formula	space group	case	functional	remark	result
Pb3P2S8	P213	(110) surface, ending in S over half a plane of Pb2S4, S, P, S, Pb, Pb and S, from the bulk band edges	HSE06	-	electron affinity 3.39 eV
Sr3P14	P21/c, no. 14	-	r²SCAN	-	volume 23.8 Å³ per atom
RuAl6(111) surface	Cmcm, no. 63	terminated by Al over Al and 2 Al	r²SCAN	-	scalar surface stress ½ Tr f (positive if tensile) 2.0 N/m
CuHgInTe3(100) surface	Cm, no. 8	terminated by In over Te	r2SCAN+rVV10	-	E_vac − E_F 3.62 eV
perovskite TlCrO3(121) surface	-	terminated by O over 2 O	r2SCAN+U	-	surface energy σ 1.28 J/m^2
Cu2CdSnS4	Pmn21	Cd on Cu's site	HSE06	-	(1+/0) thermodynamic transition level above the valence band edge 1.12 eV; (1+/0) thermodynamic transition level below the conduction band edge 0.01 eV
vasilite (Pd16S7)	-	dilute Al solute	r²SCAN	it replaces Pd; with a chemical potential of -0.08 eV for the replaced atom	enthalpy of solution from the pure element -1.57 eV
Rb2NaAl6F21	C2	Al on Na's site, in the growth that favours it most	r2SCAN with HSE06 band edges	further charges may be stable; By its imaginary polar vibration the perfect crystal would distort at 0 K, and these numbers are for the undistorted form	ΔE_f(q = +2) with the Fermi energy at the VBM -12.14 eV; ΔE_f(q = +1) with the Fermi energy at the VBM -4.18 eV; ΔE_f(q = 0) with the Fermi energy at the VBM 3.04 eV